Simulation summary

Q: What does hybrid DFT (HSE06) give for Te2O5 [P21, No. 4]?
A: The theoretical band gap is 3.2 eV.

Task: estimate the DFT (r2SCAN) result for Na2SiO3 [Cmc21, No. 36].
Answer: theoretical band gap 4.6 eV